Computed values

5H-CrBaO3 by OFR2 (remark: not the ground state; doubtful: it includes the strain energy of another functional's geometry) -> E_form -2.50 eV per atom
NiMo2W (#166) by PET-OMat-S (machine-learned potential) -> E_form 0.33 eV per atom
In2NbZr3C2 (#156) by SevenNet-l3i5 (machine-learned potential) -> E_form -0.66 eV per atom
Rh5Mo (#65) by HSE06 -> E_form -0.24 eV per atom
B20 cobalt monogermanide by rVV10 (remark: doubtful: it includes the strain energy of another functional's geometry) -> E_form -0.09 eV per atom
MgBaO2 (#129) by r²SCAN -> E_form -2.89 eV per atom
Rh6YGe4 (#187) by PBEsol -> E_form -0.78 eV per atom
PuLi3O4 (#139) by PBEsol -> E_form -2.55 eV per atom
Mg3Au8 (#12) by PBEsol -> E_form -0.43 eV per atom
molybdenum disilicide (MoSi2) (#123) by WC -> E_form -0.13 eV per atom; vs measured: MoSi2 (phase not stated): formation enthalpy = -31.4 kcal/mol (298 K, listed as formation energy)
RuVTa6 (#139) by RPA@r2SCAN -> E_form -0.15 eV per atom
HgZn2Co3Zr3 (#38), Pm order with 50% unlike pairs by HSE06 (remark: doubtful: it includes the strain energy of another functional's geometry) -> E_form -0.29 eV per atom
zirconium diselenide (ZrSe2) (#166) by PET-OMat-S+D3(BJ) (machine-learned potential) -> E_form -1.33 eV per atom
Ga6P2AsSb3 (#156) by PBEsol -> E_form -0.17 eV per atom
Ag4Cu4Ru (#139) by HSE06 -> E_form 0.26 eV per atom
Ta2K2Se3S (#156) by PBEsol -> E_form -1.02 eV per atom